We ran r²SCANh on Sc3MoN4 (P2/c) and found that its formation energy per atom is -1.80 eV/atom.
When the (11-2) surface of HgPbAg2Se3S (Cm, no. 8) is calculated with r²SCAN+rVV10, the E_surf is 0.39 J/m2.